Simulation summary

vdW-DF-cx predicts that ScIn3S6 [R32] (ordering with R32 symmetry, 50% of pairs unlike) (remark: doubtful) has a directionally averaged hole effective mass (harmonic mean) of 0.889 m_0.
DFT (PBEsol) predicts that PbMn2Cl6 [P-31m] (uniaxial strain ∥ [0001]: -1%) (remark: doubtful) has a directionally averaged hole effective mass (harmonic mean) of 1.202 m_0.
DFT (PBEsol) gives Mg4MnCd3S4Te4 [Cm] a directionally averaged hole effective mass (harmonic mean) of 0.405 m_0 and a maximum site-projected spin moment of 4.208 μ_B.
DFT (PBEsol) predicts that Cs2CaPbBr6 [Fm-3m] has a directionally averaged hole effective mass (harmonic mean) of 1.047 m_0.
DFT-LDA predicts that CsNa2TaSe3O [Cm] has a directionally averaged hole effective mass (harmonic mean) of 1.104 m_0.
r2SCAN+D3(BJ) predicts that C6H2F4O2 [P21/c] (under biaxial strain of +1% in the (010) plane) (remark: doubtful) has a directionally averaged hole effective mass (harmonic mean) of 7.940 m_0.
r2SCAN meta-GGA gives MgCdZnSe3 [P63mc] (at 6 GPa) a directionally averaged hole effective mass (harmonic mean) of 0.512 m_0.
r2SCAN meta-GGA predicts that hexagonal ZnTiO3 (under biaxial strain of +2% in the (0001) plane) (remark: doubtful) has a directionally averaged hole effective mass (harmonic mean) of 1.561 m_0.
rVV10 gives C10H8BrP3O2 [P21/m] a directionally averaged hole effective mass (harmonic mean) of 2.141 m_0.
vdW-DF3-opt2 predicts that C18H8N4O2 [C2/m] has a directionally averaged hole effective mass (harmonic mean) of 1.814 m_0.
HSE06 hybrid DFT gives Rb2PbF2I4 [I4/mmm] (on the lattice of Cs2PbF2I4) (remark: doubtful) a directionally averaged hole effective mass (harmonic mean) of 0.878 m_0.
vdW-DF2 gives Ca2TeF2 [P-3m1] (under biaxial strain of -1.5% in the (11-20) plane) (remark: doubtful) a directionally averaged hole effective mass (harmonic mean) of 0.693 m_0.
r2SCAN meta-GGA gives BaNb2O6 [Pmma] (+2.4% biaxial strain in the (001) plane, other dimensions held) (remark: doubtful) a directionally averaged hole effective mass (harmonic mean) of 3.024 m_0.
rVV10 gives C10HgMn2O10 [P-1] a directionally averaged hole effective mass (harmonic mean) of 4.152 m_0.
r2SCAN+SOC predicts that C4H7BrINTe2 [Cc] (+2% uniaxial strain along [001], other dimensions held) (remark: doubtful: a control may not isolate what it is meant to, or may not be quite as described) has a directionally averaged hole effective mass (harmonic mean) of 2.518 m_0.
BLYP predicts that BaSrHfS4 [Cmmm] (under biaxial strain of -0.5% in the (001) plane) (remark: doubtful) has a directionally averaged hole effective mass (harmonic mean) of 0.853 m_0.
r2SCAN+D3(BJ) gives C12H4F4Cl2Se2 [P-1] (remark: doubtful) a directionally averaged hole effective mass (harmonic mean) of 1.025 m_0.
DFT (PBEsol) predicts that MgCd3S2Se2 [R3m] has a directionally averaged hole effective mass (harmonic mean) of 0.320 m_0.
DFT (PBEsol) gives InGaMgO4 [R3m] (under biaxial strain of -0.8% in the (0001) plane) (remark: doubtful) a directionally averaged hole effective mass (harmonic mean) of 2.736 m_0.
MVS predicts that C6H8O4 [P1] (at 4 GPa) (remark: doubtful) has a directionally averaged hole effective mass (harmonic mean) of 4.104 m_0.
r2SCAN+D3(BJ)-ATM gives C2H5N11O2 [P-1] (at 4.5 GPa) (remark: doubtful) a directionally averaged hole effective mass (harmonic mean) of 7.108 m_0.
r2SCAN+rVV10 predicts that Ba2PdTe [R-3m] has a directionally averaged hole effective mass (harmonic mean) of 0.240 m_0.
DFT (PBEsol) gives Cs3PO2S2 [Imm2] (remark: doubtful) a directionally averaged hole effective mass (harmonic mean) of 1.464 m_0.
r2SCAN meta-GGA predicts that AgMn2SbTe4 [I-42m] (remark: not the ground state) has a directionally averaged hole effective mass (harmonic mean) of 0.793 m_0, an elastic modulus C11 of 46.71 GPa, an elastic modulus C12 of 34.74 GPa, an elastic modulus C13 of 34.84 GPa, an elastic modulus C33 of 45.53 GPa and an elastic modulus C44 of -6.79 GPa.
DFT (PBEsol) predicts that scheelite-type YVO4 [I41/a] (-1.2% biaxial strain in the (100) plane) (remark: doubtful) has a directionally averaged hole effective mass (harmonic mean) of 1.991 m_0.
r2SCAN+D3(BJ) predicts that C2H6Hg [P21/c] (at 1 GPa) (remark: doubtful) has a directionally averaged hole effective mass (harmonic mean) of 2.050 m_0.
r2SCAN meta-GGA predicts that Mg2GaAl3O8 [R3m] (+1.2% biaxial strain in the (10-10) plane) has a directionally averaged hole effective mass (harmonic mean) of 1.707 m_0, a total energy per atom referenced to zero strain of 3.138 meV per atom and a ⟨σ∥⟩ (tension positive) of 4.611 GPa.
GAM predicts that C10H18Br2N4O2Sn [P-1] has a directionally averaged hole effective mass (harmonic mean) of 4.051 m_0.
AM05 gives NaYSSe [R3m] a directionally averaged hole effective mass (harmonic mean) of 0.511 m_0 and an optical transition energy (median) of 5.559 eV.
DFT (PBEsol) predicts that Zn4ScAlO7 [P63/mmc] has a directionally averaged hole effective mass (harmonic mean) of 1.179 m_0.
TM gives NiO [R-3m] (uniaxial strain ∥ [1-100]: +0.75%) (remark: doubtful) a directionally averaged hole effective mass (harmonic mean) of 0.912 m_0. In the lab, unstrained NiO (rocksalt, Fm-3m) shows a hole mass of 6 m_e.
HSE06 hybrid DFT predicts that Mg2TeSO8 [P-4m2] (remark: doubtful) has a directionally averaged hole effective mass (harmonic mean) of 3.466 m_0.